{"formula": "HfPt4Se9Te", "sg": "P3m1", "xc": "BEEF-vdW", "density of states N(E) averaged over approximately EF ± 0.4 eV [states/eV per atom]": 0.221}
{"formula": "Ba₃BrPbSbSe₂", "sg": "Immm, No. 71", "xc": "r2SCAN+rVV10", "density of states N(E) averaged over approximately EF ± 0.4 eV [states/eV per atom]": 0.119}